{"compound": "Zr4TaNbN6", "space_group": "P-6m2", "method": "r2SCAN meta-GGA", "average volume per atom [Å3/atom]": 11.5}
{"compound": "AuGeAs", "space_group": "R3m", "system": "spin polarisation off", "method": "r²SCAN+rVV10", "average volume per atom [Å3/atom]": 23.7}
{"compound": "Nb4MoN3", "space_group": "I4mm", "method": "r2SCAN meta-GGA", "average volume per atom [Å3/atom]": 12.4}
{"compound": "Mg2PdF6", "space_group": "P-31m", "method": "r2SCAN meta-GGA", "average volume per atom [Å3/atom]": 11.8}
{"compound": "GaSnSe2", "space_group": "P3m1", "method": "rev-vdW-DF2", "average volume per atom [Å3/atom]": 27.7}
{"compound": "Y3InN4", "space_group": "P3m1", "method": "r2SCAN meta-GGA", "average volume per atom [Å3/atom]": 14.9}
{"compound": "Ga5BiP4", "space_group": "I-4", "method": "r²SCAN+rVV10", "average volume per atom [Å3/atom]": 21.9}
{"compound": "FeCo5Ga6", "space_group": "Immm", "method": "r2SCAN meta-GGA", "average volume per atom [Å3/atom]": 11.8}